Calculated properties

MgAl2O4 spinel (Fd-3m), Pt on Al's site by HSE06 (remark: this charge state isn't settled) -> shortest Pt–O separation, defect charge +1 1.99 Å, distance of the Pt atom from the lattice site, charge +1 0.01 Å, shortest Pt–O separation, defect charge 0 2.02 Å, distance of the Pt atom from the lattice site, charge 0 0.01 Å, shortest Pt–O separation, defect charge -1 2.03 Å, distance of the Pt atom from the lattice site, charge -1 0.00 Å
Ge(001)-2×1 surface without adsorbates, band of the rock of CH3 bonded to Si (mixed with the wag of SiH2 bonded to C and Ge; 2 modes per cell) at the reacting site after the step SiH3CH3(g) → SiH2CH3* + H* (at the two atoms of one dimer (bare Ge and bare Ge)), 2.6 nm² supercell by r2SCAN+rVV10 (remark: the product may have lower forms) -> intensity-weighted harmonic frequency ΣI_iω_i/ΣI_i 860 cm^-1, ω_harm (D in place of H) 672 cm^-1